DFT results

GeSe$_2$ (amorphous), one Cl2 molecule, guest stationary in the most stable position of one cell, its centre 2.97 Å from the nearest atom of the empty glass, nearest guest–host pair Cl–Se at 2.90 Å
functional: r2SCAN+rVV10
remark: a learned potential made the glass; for the intact gas, which may also react with the glass
harmonic vibrational frequency of the guest's highest mode with the glass atoms frozen: 340 cm⁻¹
2nd highest harmonic vibrational wavenumber of the guest in the rigid glass: 160 cm⁻¹
3rd highest harmonic vibrational wavenumber of the guest in the rigid glass: 140 cm⁻¹
guest harm. vib. freq. (4th highest, glass fixed): 90 cm⁻¹
guest harm. vib. freq. (5th highest, glass fixed): 80 cm⁻¹
guest harm. vib. freq. (6th highest, glass fixed): 70 cm⁻¹

amorphous Sc2O3, one H2 molecule, at one cell's bottleneck, in a ring of 3 Sc and 3 O atoms, centred 1.8 Å from the nearest atom of the undisturbed glass, closest contact H to Sc 1.94 Å, at the transition state
functional: r2SCAN+rVV10
remark: a learned potential made the glass; for the intact gas, which may also react with the glass
harmonic vibrational frequency of the guest's highest mode with the glass atoms frozen: 4040 cm⁻¹
2nd highest harmonic vibrational wavenumber of the guest in the rigid glass: 1480 cm⁻¹
3rd highest harmonic vibrational wavenumber of the guest in the rigid glass: 1220 cm⁻¹
guest harm. vib. freq. (4th highest, glass fixed): 1010 cm⁻¹
guest harm. vib. freq. (5th highest, glass fixed): 770 cm⁻¹

amorphous GeO2, one HF molecule, at one cell's bottleneck, centred 3.02 Å from the nearest atom of the undisturbed glass, closest contact H to O 2.35 Å, at the transition state
functional: r2SCAN+rVV10
remark: a learned potential made the glass; a lower path may be missing
harmonic vibrational frequency of the guest's highest mode with the glass atoms frozen: 3950 cm⁻¹
2nd highest harmonic vibrational wavenumber of the guest in the rigid glass: 350 cm⁻¹
3rd highest harmonic vibrational wavenumber of the guest in the rigid glass: 180 cm⁻¹
guest harm. vib. freq. (4th highest, glass fixed): 80 cm⁻¹
guest harm. vib. freq. (5th highest, glass fixed): 50 cm⁻¹

organosilicate glass (SiCOH) with one methyl group to each Si (modelled as Si22C22O33H66), one Kr atom, at one cell's bottleneck, centred 1.68 Å from the nearest atom of the undisturbed glass, closest contact Kr to H 2.71 Å, at the transition state
functional: r2SCAN+rVV10
remark: the glass is a bond-switching model; the gas only turns or shifts at the saddle; the top is approximate, as no saddle converged
harmonic vibrational frequency of the guest's highest mode with the glass atoms frozen: 90 cm⁻¹
2nd highest harmonic vibrational wavenumber of the guest in the rigid glass: 70 cm⁻¹